Simulation summary

HSE06 on r²SCAN geometries gives an O atom (bonded to 2 In and 1 Ga; to 2 In, 1 Ga and 1 Zn without the defect; 2.49 Å from the defect) at an O vacancy (charge +2; the missing O was bonded to 1 In, 2 Ga and 1 Zn; nearest metals In at 2.2 Å, Zn at 2.4 Å, Ga at 2.5 Å, Ga at 2.8 Å and In at 3.1 Å) in a-InGaZnO$_4$ model prepared by cooling at 3 K/ps (remark: such values missed their lab check; a learned potential made the glass) a ¹⁷O QCC (C_Q) of 5.05 MHz.